First-principles data

According to r2SCAN+D4, GeBr2 (germanium(II) bromide) (P-3m1, No. 164) has a calculated least direct gap of 2.51 eV.
At the HSE06 level, NaOH·H2O (P21/c, No. 14) shows a calculated least direct gap of 6.27 eV.